First-principles data

crystal & space group & system & theory & result \\
\hline
Ru$_{6}$Pt & C2/m & - & BEEF-vdW & D(E) averaged from about 0.4 eV below to about 0.4 eV above E$_{F}$ 1.063 states/eV per atom \\
ZrGaSe & P4/nmm & I substituting for Se, 1 in 8 & DFT (r2SCAN) & cell length a 3.704 Å; lattice parameter c 8.661 Å; average distance from the dopant site to its 5 nearest neighbors 2.935 Å; volumetric strain based on volume per atom 2.134 % \\
AgCuIn$_{2}$Te$_{4}$ & I$\bar{4}$2m & (1 0 0) face, slab thickness = 9.5 Å & hybrid DFT (HSE06) & E$_{vac}$ − E$_{CBM}$ 4.65 eV \\
Nb$_{2}$Pd & I4/mcm & (1 0 1) face, slab thickness = 6.0 Å & BEEF-vdW & D(E) averaged from about 0.2 eV below to about 0.2 eV above E$_{F}$ 1.085 states/eV per atom \\
MgScCu2Ga2 & P-3m1 & - & DFT (r2SCAN) & D(E) averaged from about 0.4 eV below to about 0.4 eV above E$_{F}$ 0.400 states/eV per atom \\
SnGe$_{11}$ & Pm & neutral oxygen interstitial, supercell size: 24 atoms & DFT (r2SCAN) & D(E) averaged from about 0.4 eV below to about 0.4 eV above E$_{F}$ 0.035 states/eV per atom \\
Ag$_{14}$GaSn & Amm2 & neutral missing silver atom (site 1 of 7), supercell size: 32 atoms & rVV10 & D(E) averaged from about 0.4 eV below to about 0.4 eV above E$_{F}$ 0.303 states/eV per atom \\
Ba$_{3}$MnSb$_{2}$O$_{6}$ & P$\bar{3}$m1 & (10$\bar{1}$0) face, slab thickness = 10.0 Å & DFT (r2SCAN) & maximum local spin moment 4.077 μB \\